According to optB88-vdW//rev-vdW-DF2, B(ads) on Mo(110) predosed with B to 24.0 atoms per nm² (surface cell area 1.75 nm²) (remark: the same calculation in rev-vdW-DF2 missed its lab check on clean surfaces; the search may have missed a lower arrangement of the layer; the clean surface's cell may differ in width) has a ΔE_ads relative to the clean surface (positive = weaker adsorption) of -1.02 eV.

According to r2SCAN+rVV10//rev-vdW-DF2, HCOO on EtCp-precovered Ir(211) (1.6 EtCp/nm²) (surface cell area 1.82 nm²) (remark: the same calculation in rev-vdW-DF2 missed its lab check on clean surfaces; the clean surface's cell may differ in width) has a ΔE_ads relative to the clean surface (positive = weaker adsorption) of 0.02 eV.

According to optB88-vdW//rev-vdW-DF2, RuCl4(ads) on Zn-precovered Ru(0001) with an Zn areal density of 15.7 × 10^14 cm⁻² (surface cell area 1.02 nm²) (remark: the same calculation in rev-vdW-DF2 missed its lab check on clean surfaces; it may split as it lands) has a ΔE_ads relative to the clean surface (positive = weaker adsorption) of 2.21 eV.